Computed values

| Compound | Case | Method | Remark | Result |
|---|---|---|---|---|
| Cl-terminated Si(111) (one Cl per top-layer Si atom) | Al atom (in C4H10AlO; bonded to O and C, and to Cl of the surface) of reacted AlMe2(OiPr) (split into C4H10AlClO (with Cl from the slab, with no bond to the surface) and CH3 (on Si)), adsorbed at an areal density of 0.87/nm² | r²SCAN+rVV10 | other products may be lower | d_Al-O 1.67 angstrom; d_Al-C 1.93 angstrom; Al(adsorbate)-Cl(surface) bond distance 2.11 angstrom; height above the topmost non-hydrogen atom of the adsorbate-free surface 3.0 angstrom |
| hydroxylated α-Al2O3(0001), with 15.3 bridging OH per nm² | Al atom (in C4H10AlO; bonded to O and C, and to 3 O of the surface) of the adsorbed product of the step O-H* + AlMe2(OiPr) → O-AlMe(OiPr)* + CH4, coverage 0.73 per nm² | r²SCAN+rVV10 | the product may have lower forms | d_Al-O 1.83 angstrom; d_Al-C 2.02 angstrom; shortest Al(adsorbate)–O(surface) bond length 1.75 angstrom; largest Al(adsorbate)–O(surface) bond distance 2.11 angstrom; height above the topmost non-hydrogen atom of the adsorbate-free surface 1.0 angstrom |
| OH-terminated amorphous SiO<sub>2</sub> (4.1 OH nm⁻²) | Al atom (in C4H10AlO; bonded to O and C, and to 2 O of the surface) of the adsorbed product of the step O-H* + AlMe2(OiPr) → O-AlMe(OiPr)* + CH4, adsorbed at an areal density of 0.69/nm² | r²SCAN+rVV10 | one small patch, and a learned potential made the glass; the surface is metastable, as it has a lower form; the product may have lower forms | d_Al-O 1.78 angstrom; d_Al-C 1.93 angstrom; shortest Al(adsorbate)–O(surface) bond length 1.73 angstrom; largest Al(adsorbate)–O(surface) bond distance 1.90 angstrom; height above the topmost non-hydrogen atom of the adsorbate-free surface 0.7 angstrom |